Calculated properties

A surface Al atom (bonded to 4 O, and to Cl of the adsorbate; 1.0 Å below the adsorbate-free surface's top heavy atom) beside intact adsorbed HfCl4 on bare amorphous Al2O3 (coverage 0.90 per nm²) was studied in r²SCAN ΔSCF on r²SCAN+rVV10 geometries (remark: its lab check passed, but had no case like this; one small patch, and a learned potential made the glass; at best metastable, as a reacted form is lower), where its ΔBE(Al 2p3/2) vs. the substrate peak equals 0.56 eV, its initial-state Al 2p3/2 chemical shift referenced to the substrate signal equals 0.64 eV and its relaxation contribution to the Al 2p3/2 chemical shift with respect to the substrate peak equals -0.08 eV.